Task: estimate the r²SCAN result for orthorhombic LaHfTaO6 (No. 33).
Answer: mass density 8.19 g/cm³, energy relative to competing phases -2 meV per atom and cohesive energy 7.54 eV per atom

Task: estimate the GGA-PBEsol result for cubic Nb6InSn (No. 200).
Answer: mass density 9.03 g/cm³, energy relative to competing phases 20 meV per atom and electronic DOS g(EF) 1.72 per eV per atom

Q: What does r²SCAN+rVV10 give for rhombohedral ZnGaAl2 (No. 160)?
A: The mass density is 4.95 g/cm³, the energy relative to competing phases is 41 meV per atom, the cohesive energy is 3.01 eV per atom and the electronic DOS g(EF) is 0.35 per eV per atom.

Task: estimate the r²SCAN+rVV10 result for rhombohedral TiRuSi2Se6 (No. 146).
Answer: mass density 5.18 g/cm³, energy relative to competing phases 119 meV per atom and cohesive energy 4.38 eV per atom

Task: estimate the r²SCAN+rVV10 result for orthorhombic Ba6PtTi2O11 (No. 71).
Answer: mass density 6.79 g/cm³, energy relative to competing phases -22 meV per atom and cohesive energy 6.06 eV per atom

Q: What does r²SCAN give for Ti3Mo4C7 (R-3m)?
A: The mass density is 7.14 g/cm³, the energy relative to competing phases is 6 meV per atom, the cohesive energy is 6.98 eV per atom and the electronic DOS g(EF) is 0.17 per eV per atom.

Q: What does r²SCAN give for monoclinic Tl2AgInSb2Te2Se4 (No. 12)?
A: The mass density is 7.02 g/cm³ and the cohesive energy is 2.80 eV per atom.

Q: What does r²SCAN+rVV10 give for tetragonal Mo3Sb5Te2 (No. 139)?
A: The mass density is 8.67 g/cm³, the energy relative to competing phases is -15 meV per atom and the cohesive energy is 3.86 eV per atom.

Task: estimate the r²SCAN result for tetragonal CaIn2SnN4 (No. 121).
Answer: mass density 5.75 g/cm³, energy relative to competing phases 63 meV per atom and cohesive energy 3.96 eV per atom

Task: estimate the r²SCAN+rVV10 result for rhombohedral Sb2O3F3 (No. 155).
Answer: mass density 4.81 g/cm³, energy relative to competing phases 239 meV per atom, cohesive energy 3.84 eV per atom and electronic DOS g(EF) 0.24 per eV per atom

Q: What does r²SCAN+rVV10 give for trigonal Mg2TiN2 (No. 164)?
A: The mass density is 3.45 g/cm³, the energy relative to competing phases is 77 meV per atom, the cohesive energy is 4.86 eV per atom and the electronic DOS g(EF) is 0.32 per eV per atom.

Q: What does r²SCAN+rVV10 give for orthorhombic Tm3As2S3 (No. 38)?
A: The mass density is 7.82 g/cm³ and the electronic DOS g(EF) is 0.233 per eV per atom.

Task: estimate the r²SCAN+rVV10 result for orthorhombic Ba5Pd4Cu4 (No. 71).
Answer: mass density 6.70 g/cm³, energy relative to competing phases 52 meV per atom, cohesive energy 3.80 eV per atom and electronic DOS g(EF) 0.37 per eV per atom

Task: estimate the r²SCAN result for monoclinic K4AgPO4 (No. 11).
Answer: mass density 2.94 g/cm³, energy relative to competing phases 57 meV per atom and cohesive energy 3.96 eV per atom

Task: estimate the vdW-DF-cx result for Sb4AsTe4 (P-3m1).
Answer: mass density 6.65 g/cm³, energy relative to competing phases 68 meV per atom and electronic DOS g(EF) 0.47 per eV per atom

Task: estimate the r²SCAN result for monoclinic Y2Bi2O7 (No. 4).
Answer: mass density 7.34 g/cm³, energy relative to competing phases 76 meV per atom and cohesive energy 5.29 eV per atom

Task: estimate the r²SCAN+rVV10 result for rhombohedral Mg3GeTe4 (No. 166).
Answer: mass density 5.19 g/cm³, energy relative to competing phases 51 meV per atom and cohesive energy 3.18 eV per atom

Task: estimate the r²SCAN result for Ti2Be3Si (P63/mmc).
Answer: mass density 3.63 g/cm³, energy relative to competing phases 33 meV per atom, cohesive energy 4.68 eV per atom and electronic DOS g(EF) 0.49 per eV per atom

Q: What does GGA-PBEsol give for CaZn2Al2Ge2 (P-3m1)?
A: The mass density is 4.36 g/cm³, the energy relative to competing phases is 42 meV per atom and the electronic DOS g(EF) is 0.12 per eV per atom.

Task: estimate the r²SCAN+U result for Ca2CoVO6 (P21/c).
Answer: mass density 4.64 g/cm³ and energy relative to competing phases 90 meV per atom

Task: estimate the r²SCAN result for tetragonal MgBeGe2As4 (No. 82).
Answer: mass density 4.48 g/cm³, energy relative to competing phases 45 meV per atom and cohesive energy 3.35 eV per atom

Q: What does r²SCAN give for InGa2AlBi2Sb2 (R3m)?
A: The mass density is 6.09 g/cm³, the energy relative to competing phases is 21 meV per atom, the cohesive energy is 2.79 eV per atom and the electronic DOS g(EF) is 0.01 per eV per atom.

Task: estimate the r²SCAN+rVV10 result for tetragonal RbTe2 (No. 139).
Answer: mass density 4.74 g/cm³, energy relative to competing phases 63 meV per atom, cohesive energy 2.60 eV per atom and electronic DOS g(EF) 0.28 per eV per atom

Q: What does r²SCAN give for monoclinic Cu2MgZrO4 (No. 10)?
A: The mass density is 5.04 g/cm³, the energy relative to competing phases is 68 meV per atom and the cohesive energy is 5.59 eV per atom.

Task: estimate the r²SCAN result for cubic Ta6GeSb (No. 200).
Answer: mass density 15.02 g/cm³, energy relative to competing phases 79 meV per atom, cohesive energy 6.94 eV per atom and electronic DOS g(EF) 0.78 per eV per atom

Q: What does vdW-DF3-opt2 give for orthorhombic Rb4Pd2PoSe2S (No. 25)?
A: The mass density is 5.28 g/cm³ and the energy relative to competing phases is 20 meV per atom.

Task: estimate the r²SCAN+rVV10 result for trigonal BeSeO4 (beryllium selenate) (No. 152).
Answer: mass density 3.71 g/cm³, energy relative to competing phases -57 meV per atom and cohesive energy 4.46 eV per atom

Task: estimate the r²SCAN+D4 result for rhombohedral GaSiSe (No. 166).
Answer: mass density 4.21 g/cm³ and energy relative to competing phases 3 meV per atom

Task: estimate the r²SCAN result for Fe3Te (Pmmn).
Answer: mass density 6.95 g/cm³, energy relative to competing phases 69 meV per atom, cohesive energy 4.06 eV per atom and electronic DOS g(EF) 0.49 per eV per atom

Task: estimate the r²SCAN+U result for Li7V2O6F3 (Cmcm).
Answer: mass density 2.86 g/cm³ and energy relative to competing phases 34 meV per atom

Task: estimate the r²SCAN result for orthorhombic NaZnSnAs (No. 19).
Answer: mass density 5.01 g/cm³, energy relative to competing phases 111 meV per atom and cohesive energy 2.46 eV per atom

Q: What does vdW-DF-cx give for rhombohedral Sn2S3 (tin sesquisulfide) (No. 166)?
A: The mass density is 4.88 g/cm³, the energy relative to competing phases is 49 meV per atom and the electronic DOS g(EF) is 0.26 per eV per atom.
When Sn2S3 (ottemannite, Pnma) is measured, the density is 4.87 g/cm³ (synthetic).